Computed values

| compound | space group | case | functional | remark | result | experiment |
|---|---|---|---|---|---|---|
| BaLa2ZnO5 | I4/mcm | temperature: 300, mass of: Ba, mass: 40.0 | Boltzmann equation in the hybrid HSE06, with Ba's mass set to 40 | - | mean lattice thermal conductivity at 300 K by the Boltzmann equation in HSE06, with one element's mass changed 2.25 W/(m K); lattice thermal conductivity in its best direction at 300 K by the Boltzmann equation in HSE06, with one element's mass changed 2.39 W/(m K); lattice thermal conductivity in its worst direction at 300 K by the Boltzmann equation in HSE06, with one element's mass changed 2.18 W/(m K); ratio of the best direction's lattice thermal conductivity to the worst's at 300 K by the Boltzmann equation in HSE06, with one element's mass changed 1.10; mean lattice thermal conductivity with one isotope of each element at 300 K by the Boltzmann equation in HSE06, with one element's mass changed 2.25 W/(m K); mean width of the phonons, as a share of their frequency, at 300 K by the Boltzmann equation in HSE06, with one element's mass changed 4.05 % | - |
| TiMnGa2 | #123 | - | DFT-r2SCAN | - | shear modulus 73 GPa; Young's modulus 178 GPa | - |
| Sc2GeTe4 | C2/m | temperature: 300, bands: hse06, carriers: holes, doping: 19 | AMSET without the carriers' screening of phonons (r2SCAN's bands fitted to HSE06's, with spin-orbit coupling) | - | Seebeck coefficient with 10¹⁹ holes per cm³ at 300 K by AMSET 334 μV/K; peak power factor with holes at 300 K by AMSET 13.1 μW/(cm K²); peak power factor with holes at 300 K by AMSET along the best axis 19.7 μW/(cm K²); ratio of the best axis's peak power factor with holes at 300 K by AMSET to the worst axis's at that doping 5.9; peak figure of merit with holes at 300 K for an assumed lattice 0.30 | - |
| ordered ZnTe0.5S0.5(40-1) | #8 | - | r2SCAN+rVV10 | may be polar | surface energy 0.58 J/m² | - |
| Er2Mo2C3 | #12 | - | DFT-r2SCAN | - | density 9.24 g/cm³; energy above competing phases -59 meV/atom; states at Fermi level 0.22 per eV per atom | - |
| chalcopyrite-type zinc germanium diphosphide | - | - | Boltzmann equation in the hybrid HSE06 | - | share of the lattice thermal conductivity that is tunnelling between modes at 300 K by the Boltzmann equation in HSE06 0.45 %; ratio of the best direction's lattice thermal conductivity to the worst's at 300 K by the Boltzmann equation in HSE06 1.04; lattice thermal conductivity in its worst direction at 300 K by the Boltzmann equation in HSE06 40.29 W/(m K); mean width of the phonons, as a share of their frequency, at 300 K by the Boltzmann equation in HSE06 0.73 %; mean lattice thermal conductivity in HSE06 at 300 K 40.89 W/(m K) | thermal conductivity = 36 W/(m K) (chalcopyrite, single crystal) |
| FeCo2Sn3 | #51 | - | DFT-r2SCAN | - | magnetic moment 0.00 μB per atom | - |
| In2AlAsSe3 | #1 | temperature: 900 | Boltzmann equation in r2SCAN+rVV10 | - | mean width of the phonons, as a share of their frequency, at 900 K by the Boltzmann equation in r2SCAN 4.24 % | - |
| rhombohedral Ca3SiO5 | R3m | (11-20) surface | DFT-r2SCAN | - | surface energy 1.37 J/m² | - |
| AgMg2GaS4 | #31 | - | DFT-r2SCAN | - | volume 22.2 Å³ per atom | - |
| Sc2RhAl | Fm-3m | spin-orbit: if heavy | DFT-r2SCAN | - | logarithmic mean energy of the phonons that couple in r2SCAN, with any correction for spin-orbit coupling 13.0 meV; London penetration depth without defects in r2SCAN, with any correction for spin-orbit coupling 55 nm; coherence length without defects in r2SCAN, with any correction for spin-orbit coupling 4679 nm; product of λ and the phonons' mean square energy in r2SCAN, with any correction for spin-orbit coupling 121 meV² | - |
| BaIn4Te7 | Pmn21 | - | r2SCAN+rVV10 | - | formation energy -0.69 eV per atom | - |
| AgCdGaTe3 | Cm | - | DFT-r2SCAN | - | calculated band gap 0.27 eV | - |
| ordered ScSe0.2S0.8 | #166 | - | linear response in PBEsol | - | electron-phonon coupling λ 0.70 | - |
| LaIrSi | P213 | - | DFT-r2SCAN | - | magnetic moment 0.00 μB per atom | - |
| CaZn11(321) | #141 | - | DFT-r2SCAN | - | surface energy 1.11 J/m² | - |